DFT results

PBEsol run on cubic PdPt₃ (Pm-3m, #221), +1.2% shear strain between [110] and [001] (remark: doubtful) finished: mean Fermi velocity = 2.795 10⁵ m/s
LDA run on Mg3Sc3Tl2 (Amm2) finished: density of states within about 0.2 eV of the Fermi level = 0.766 states/eV per atom
PBE run on rhombohedral CdMnO₂ (R-3m, #166), -1.2% biaxial strain in the (0001) plane finished: mean Fermi velocity = 2.350 10⁵ m/s, largest spin moment on one atom = 4.293 μB, energy relative to the unstrained cell = 2.486 meV/atom, mean in-plane stress, positive in tension = -2.538 GPa
PBEsol run on trigonal RuCo₂Si₆ (P-3m1, #164) (remark: without LO-TO splitting) finished: highest zone-center phonon = 387 cm-1
PBE run on tetragonal Tc₂Al (I4/mmm, #139) (remark: doubtful: it includes the strain energy of another functional's geometry) finished: formation energy = -0.40 eV/atom
rigid-ion Morse (force field) run on tetragonal BST50 (P4/mmm, #123), +0.75% uniaxial strain along [001] (remark: without LO-TO splitting) finished: highest zone-center phonon = 695 cm-1
PBE run on LiMg2Pt (Fm-3m), +1% biaxial strain in the (111) plane finished: lattice constant a = 6.458 Å, density = 6.181 g/cm³, mean distance to the nearest neighbour = 2.770 Å, shortest distance from Li to its first shell of neighbours = 2.771 Å, longest distance from Li to its first shell of neighbours = 2.805 Å, strain normal to the (111) plane = -0.414 %
HSE06@PBE run on tin(II) sulfide, atomically thin sheet, on the lattice of SnSe finished: electron affinity = 3.19 eV
PBE+D3(BJ) run on hexagonal tungsten disulphide (P6₃/mmc, #194), +4.5% uniaxial strain along [1-100] finished: energy relative to the unstrained cell = 23.88 meV/atom, uniaxial stress, positive in tension = 9.534 GPa
PBE run on MgCuSe2 (P3m1) finished: lattice constant a = 4.039 Å, lattice constant c = 6.779 Å, density = 4.262 g/cm³, mean distance to the nearest neighbour = 2.462 Å, shortest distance from Se to its first shell of neighbours = 2.435 Å, longest distance from Se to its first shell of neighbours = 2.623 Å
PBEsol run on monoclinic ordered Zr₀.₅Ti₀.₅O₂ (Cm, #8), +1.6% uniaxial strain along [010], other dimensions held finished: energy relative to the unstrained cell = 2.281 meV/atom, uniaxial stress, positive in tension = 3.829 GPa
r2SCAN run on orthorhombic HfGeSi₂O₈ (P222₁, #17) finished: hole mass (harmonic mean over directions) = 1.936 m_e, energy relative to the C222 order = -35.35 meV/atom